## TiPtSe4 (P-3m1, no. 164), neutral V_Ti center, cell size N_atoms = 36
PBE+D3(BJ) results
DOS within ~0.4 eV of E_F: 0.404 states/eV per atom

## HfTiSiGe (P1, no. 1), neutral V_Hf center (next to 3 Ge and 4 Si), cell size N_atoms = 32
DFT (PBE) results
DOS within ~0.4 eV of E_F: 0.453 states/eV per atom

## α-iron, Li_Fe center, doped with 6.25% lithium
DFT (PBEsol) results
DOS within ~0.4 eV of E_F: 1.001 states/eV per atom
degree of spin polarisation around E_F: 14.64 %
net magnetic moment of the simulation cell (spin only): 32.52 Bohr magnetons
maximum local spin moment: 2.277 Bohr magnetons

## HfZrTaVTe8 (P2/m)
PBE+D3(BJ) results
DOS within ~0.4 eV of E_F: 0.482 states/eV per atom
degree of spin polarisation around E_F: 21.99 %
maximum local spin moment: 1.569 Bohr magnetons

## WMoAl10 (P312, no. 149)
r2SCAN meta-GGA results
DOS within ~0.4 eV of E_F: 0.180 states/eV per atom

## PdNi3Si4 (Pm, no. 6), neutral V_Si center (site 2 of 4), cell size N_atoms = 32
DFT-LDA results
DOS within ~0.4 eV of E_F: 0.287 states/eV per atom

## TaWS2Se2 (P-6m2, no. 187), As_S center, doped with 12.5% arsenic
vdW-DF-cx results
DOS within ~0.4 eV of E_F: 0.403 states/eV per atom

## TiMoCoAl5 (P4/mmm, no. 123), neutral Co_Al center (next to 8 Al and 4 Mo), cell size N_atoms = 32
DFT (PBE) results
DOS within ~0.4 eV of E_F: 0.845 states/eV per atom
degree of spin polarisation around E_F: -3.07 %
net magnetic moment of the simulation cell (spin only): 3.228 Bohr magnetons
maximum local spin moment: 1.598 Bohr magnetons

## TiTaNbC3 (P3m1), P substituting for C (next to 3 Ta and 3 Ti), 16.7% P
PW91 results
DOS within ~0.4 eV of E_F: 0.381 states/eV per atom

## orthorhombic platinum silicide (Pnma, no. 62), neutral N_i center, cell size N_atoms = 32
DFT (PBE) results
DOS within ~0.4 eV of E_F: 0.219 states/eV per atom

## Ta2NbRu3 (P4/mmm, no. 123)
PW91 results
remark: doubtful: the average over energy may be far from the value at the Fermi level itself, and can even change the other way
DOS within ~0.4 eV of E_F: 0.840 states/eV per atom

## TiTaCN (R3m, no. 160)
PBEsol+SOC results
DOS within ~0.4 eV of E_F: 0.336 states/eV per atom

## W2MoGe2Si4 (Cm, no. 8), neutral V_Si center (next to 2 Ge, 3 Si and 5 W), cell size N_atoms = 27
r2SCAN+SOC results
DOS within ~0.4 eV of E_F: 0.328 states/eV per atom

## NbAsP (Cm)
DFT-LDA results
DOS within ~0.4 eV of E_F: 0.154 states/eV per atom

## LiFeAs (lithium iron arsenide) (P4/nmm, no. 129), Zn_Li center, doped with 25% zinc
DFT (PBEsol) results
DOS within ~0.4 eV of E_F: 0.604 states/eV per atom
net magnetic moment of the simulation cell (spin only): 0.001 Bohr magnetons
maximum local spin moment: 0.000 Bohr magnetons

## Pd3Ni4Ge4Si (Fmm2, no. 42)
DFT-LDA results
DOS within ~0.4 eV of E_F: 0.425 states/eV per atom

## TaNbCo6 (P4/mmm, no. 123), W_Ta center, site fraction 1/4
DFT (PBE) results
DOS within ~0.4 eV of E_F: 1.050 states/eV per atom

## NbWMo2S8 (Pmm2, no. 25)
PBE+D3(BJ) results
remark: doubtful
DOS within ~0.4 eV of E_F: 0.232 states/eV per atom

## In3Al3P3Sb2As (Pmm2)
PBE+D3(BJ) results
DOS within ~0.4 eV of E_F: 0.044 states/eV per atom

## Hf2Zr4TiNbO16 (Imm2, no. 44)
DFT (PBEsol) results
remark: doubtful
DOS within ~0.4 eV of E_F: 0.222 states/eV per atom
degree of spin polarisation around E_F: 22.07 %

## Pt4SSe7 (Pm, no. 6)
r2SCAN+rVV10 results
DOS within ~0.4 eV of E_F: 0.170 states/eV per atom

## SnPt2Se6 (P-3m1, no. 164), neutral O_i center, cell size N_atoms = 36
rev-vdW-DF2 results
DOS within ~0.4 eV of E_F: 0.212 states/eV per atom

## FeB-type hafnium monosilicide (Pnma, no. 62), Nb_Hf center, doped with 12.5% niobium
DFT (PBE) results
DOS within ~0.4 eV of E_F: 0.322 states/eV per atom

## NbMoN2 (Imm2, no. 44)
DFT (PBE) results
DOS within ~0.4 eV of E_F: 0.399 states/eV per atom

## HfTiN2 (P4/mmm, no. 123), neutral V_N center (next to 4 Hf and 2 Ti), cell size N_atoms = 32
DFT (PBEsol) results
DOS within ~0.4 eV of E_F: 0.413 states/eV per atom

## CrB-type CaSi (Cmcm), Ga substituting for Si, 25% Ga
DFT (PBEsol) results
DOS within ~0.4 eV of E_F: 0.382 states/eV per atom

## TaSiC2 (P6_3mc, no. 186), neutral V_Si center, cell size N_atoms = 32
DFT (PBEsol) results
DOS within ~0.4 eV of E_F: 0.348 states/eV per atom

## Pd6GeSi2 (P31m, no. 157), Li_Pd center (11-fold site), site fraction 1/18
DFT (PBEsol) results
DOS within ~0.4 eV of E_F: 0.182 states/eV per atom

## B2 LuIr (Pm-3m, no. 221), Sc_Lu center, doped with 12.5% scandium
DFT (PBEsol) results
remark: doubtful
DOS within ~0.4 eV of E_F: 0.420 states/eV per atom

## C14 Laves phase KAu2 (P63/mmc)
PBE+D3 results
DOS within ~0.4 eV of E_F: 0.245 states/eV per atom

## Si3P4 (I-43d, no. 220), neutral V_P center, cell size N_atoms = 28
DFT (PBE) results
remark: doubtful: the average over energy may be far from the value at the Fermi level itself, and can even change the other way
DOS within ~0.4 eV of E_F: 0.303 states/eV per atom

## NbNiAl2 (I-4m2, no. 119)
DFT (PBE) results
DOS within ~0.4 eV of E_F: 0.810 states/eV per atom